Calculations on the scandium hafnium silver nitride Sc$_2$HfAgN in P4/mmm, No. 123 with r2SCAN meta-GGA yield an elastic constant (C11) of 231 GPa, an elastic constant (C12) of 68.3 GPa, an elastic constant (C13) of 79.3 GPa, an elastic constant (C33) of 286 GPa, an elastic constant (C44) of 85.0 GPa and an elastic constant (C66) of 77.8 GPa.

Calculations on Eu$_3$Ga$_2$ intermetallic in C2/c, No. 15 with r2SCAN meta-GGA yield an elastic constant (C11) of 56.3 GPa, an elastic constant (C12) of 21.8 GPa, an elastic constant (C13) of 22.4 GPa, an elastic constant (C22) of 48.9 GPa, an elastic constant (C23) of 22.9 GPa and an elastic constant (C33) of 64.5 GPa.

With r2SCAN meta-GGA, we obtain for PrPd2Al in Pnma an elastic constant (C44) of 36.2 GPa, an elastic constant (C55) of 45.2 GPa and an elastic constant (C66) of 32.1 GPa.

Calculations on La$_2$CuSn intermetallic in P2$_1$/m, No. 11 with r2SCAN meta-GGA yield an elastic constant (C44) of 31.2 GPa, an elastic constant (C55) of 15.9 GPa, an elastic constant (C66) of 27.9 GPa, an elastic constant (C15) of -1.2 GPa, an elastic constant (C25) of -1.4 GPa and an elastic constant (C35) of -0.9 GPa.

Calculations on MnPd4Pt in Cmmm with r2SCAN meta-GGA yield an elastic constant (C44) of 95.2 GPa, an elastic constant (C55) of 97.5 GPa and an elastic constant (C66) of 95.3 GPa.

With r2SCAN meta-GGA, we obtain for the indium iridium oxide In$_6$IrO$_{12}$ in R$\bar{3}$, No. 148 an elastic constant (C11) of 246 GPa, an elastic constant (C12) of 137 GPa, an elastic constant (C13) of 124 GPa, an elastic constant (C33) of 268 GPa, an elastic constant (C44) of 77.3 GPa and an elastic constant (C14) of -16.6 GPa.

Calculations on Nb2V3P2 in C2/m with r2SCAN meta-GGA yield an elastic constant (C44) of 134 GPa, an elastic constant (C55) of 107 GPa, an elastic constant (C66) of 137 GPa, an elastic constant (C15) of 9.3 GPa, an elastic constant (C25) of 13.4 GPa and an elastic constant (C35) of -4.3 GPa.

With r2SCAN meta-GGA, we obtain for TiVZn intermetallic in P2$_1$/m, No. 11 an elastic constant (C44) of 75.0 GPa, an elastic constant (C55) of 64.9 GPa, an elastic constant (C66) of 68.1 GPa, an elastic constant (C15) of -5.7 GPa, an elastic constant (C25) of 28.3 GPa and an elastic constant (C35) of -25.2 GPa.